Crystal & Symmetry & Case & Functional & Remark & Average electron effective mass [m0] & experiment \\
\hline
C$_{4}$Cl$_{4}$S$_{3}$ & P-1 & 2 GPa & DFT-LDA & - & 0.97 & - \\
B$_{3}$InN$_{4}$ & Amm2 & (010) plane strained biaxially by +1.5%, remaining dimensions unchanged & HSE & doubtful: two programs disagree under PBEsol & 0.83 & - \\
Ba$_{2}$O$_{8}$SrTa$_{2}$ & R-3m & - & mBJ & doubtful: the result may have an error that comes from the set-up or the analysis & 0.88 & - \\
C7H8N4Te & P21 & - & rVV10 & doubtful & 4.48 & - \\
brownmillerite-type Al$_{2}$Ca$_{2}$O$_{5}$ & - & 2 GPa & HSE & - & 0.47 & - \\
AuCs$_{2}$H$_{5}$ & I4mm & (001) biaxial strain, ε = -2% & r²SCAN & - & 0.72 & - \\
CaN$_{2}$O$_{8}$Ti & C2/m & - & GGA-PBEsol & doubtful & 1.71 & - \\
Cd$_{3}$Te$_{5}$Zn$_{2}$ & Cm & - & r²SCAN & - & 0.10 & - \\
K$_{2}$MgSSe$_{3}$Zr & C2/m & C2/m-type order, 50% pairs of dissimilar atoms & SCAN+rVV10 & doubtful & 0.53 & - \\
O$_{2}$Si & P6$_{3}$22 & uniaxial strain ∥ [11-20]: -1.6% & TASK & - & 0.59 & O2Si (amorphous): electron mass = 0.5 m_e (film, tunnelling effective mass, thermally grown thin oxide, Fowler-Nordheim tunnelling) \\
CsPo & Pbam & (001) biaxial strain, ε = +3% & r²SCAN & - & 0.81 & - \\
CH$_{7}$P$_{7}$O$_{4}$ & Pc & (100) biaxial strain, ε = +2% & r²SCAN+D3(BJ)-ATM & - & 2.43 & - \\
B$_{2}$CSe & I-42d & - & GGA-PBEsol & - & 0.32 & - \\
Cs3SO4F & P-43m & - & MN12-SX & - & 0.54 & - \\
BaLaNO & Pca2$_{1}$ & - & AM05 & - & 0.40 & - \\
BrH$_{3}$Pb & Cmc2$_{1}$ & 2.5 GPa & rev-vdW-DF2 & - & 0.29 & - \\
Na2NiO2 & Immm & -1% biaxial strain in the (100) plane & r²SCAN & - & 1.34 & - \\
CsI$_{3}$ & R-3m & - & r²SCAN & - & 1.15 & - \\
Br$_{6}$PdTe$_{2}$ & P-1 & - & DFT-LDA & - & 0.77 & - \\
beta-Ge$_{3}$N$_{4}$ & - & [1-100]–[11-20] shear strain: +1.2% & PBEsol+D3(BJ) & - & 0.27 & - \\
half-Heusler GeIrNb & - & - & GGA-PBEsol & - & 0.22 & - \\
As$_{6}$C$_{6}$Mn$_{2}$Ru & P-31m & - & r²SCAN & not the ground state & 0.53 & - \\
C3BrN & P21/m & at 3 GPa & r²SCAN+D3(BJ) & - & 0.80 & - \\
Cd$_{2}$MgTe$_{3}$ & Cc & uniaxial strain ∥ [010]: -0.5% & GGA-PBEsol & - & 0.10 & - \\